Computed values

Crystal & Space group & Functional & Incompressibility [GPa] \\
\hline
NiMnGe2O6 & R-3, rhombohedral & r²SCAN+U & 199 \\